Nb9Pd (R-3m) by r²SCAN+rVV10 => spectrally averaged (700–1350 nm) volume-normalised absorption of a small nanosphere in water 2.6 μm² per μm³, spectrally averaged (400–700 nm) volume-normalised absorption of a small nanosphere in water 12.6 μm² per μm³
Pd2Ga3 (P-3m1) by r²SCAN => spectrally averaged (700–1350 nm) volume-normalised absorption of a small nanosphere in water 6.6 μm² per μm³, spectrally averaged (400–700 nm) volume-normalised absorption of a small nanosphere in water 14.0 μm² per μm³